{"formula": "monoclinic zirconium oxide", "sg": "P2_1/c, No. 14", "case": "Cl dopant on an O site, charge -1, on the O site with 3 Zr at 2.05 to 2.16 Å, atom: Cl with 4 Zr at 2.44 to 3.18 Å and 9 O at 2.64 to 3.10 Å, part of the defect", "xc": "r2SCAN ΔSCF", "remark": "such values missed their lab check, which had only other elements", "initial-state part of the Cl 2p shift (relative to Cl on O's site at charge +1) [eV]": -0.39}